Computed values

r²SCAN predicts that Nd2MgCu2 (No. 127) has an absorption cross section per particle volume (C_abs/V) for a small sphere immersed in water, 400 to 700 nm of 22 μm²/μm³ and an absorption cross section per particle volume (C_abs/V) for a small sphere immersed in water, 700 to 1350 nm of 5.5 μm²/μm³.
r2SCAN+U gives Sr2MgFeO6 (No. 225) an absorption cross section per particle volume (C_abs/V) for a small sphere immersed in water, 400 to 700 nm of 16 μm²/μm³ and an absorption cross section per particle volume (C_abs/V) for a small sphere immersed in water, 700 to 1350 nm of 5.5 μm²/μm³.